Computed values

According to DFT-PBEsol, a neutral Ce vacancy defect (17-fold site) in Ce5Fe2B6 (space group No. 166) (52-atom cell, chemical potentials of the pure elements) (remark: doubtful: this method may have relaxed the cell to another structure than the given one) has a formation energy of 2.1 eV.
According to DFT-HSE06, CmCl3 (space group No. 176) has a calculated band gap of 5.4 eV.
According to DFT-r2SCAN, a neutral Sn vacancy defect (site 3 of 3) in Sn3Ge12Si (space group No. 156) (48-atom cell, chemical potentials of the pure elements) has a formation energy of 2.3 eV.
According to DFT-r2SCAN, a neutral Si vacancy defect (next to 4 Ir and 5 Ni) in IrNi3Si2 (space group No. 26) (24-atom host supercell) has a density of states within about 0.4 eV of the Fermi level of 0.606 states/eV per atom.